- monoclinic InAlO$_3$ (space group Cm, monoclinic): PBEsol formation energy -2.21 eV/atom
- trigonal GaAl$_2$N$_3$ (space group P3m1, trigonal), neutral Al vacancy (V$_{Al}$) (site 2 of 2), in-plane biaxial strain of +2%, (0001) orientation (pseudocubic {111}), 24-atom simulation cell: PBE (remark: doubtful: the moment doesn't fit the electron count, so bands are partly filled on this k-mesh) net spin moment of the cell 2.054 μB, largest spin moment on one atom 0.432 μB
- monoclinic Sr$_2$CN$_2$Cl$_2$ (space group C2/m, monoclinic), (010) face, 6.3-Å-thick slab: r2SCAN+D4 ionization potential 4.75 eV
- wurtzite ZnTe (space group P6$_3$mc, hexagonal), (11-20) face, 6.4-Å-thick slab: LDA electron affinity 3.67 eV [experiment: ZnTe (zincblende, F-43m): electron affinity = 3.53 eV]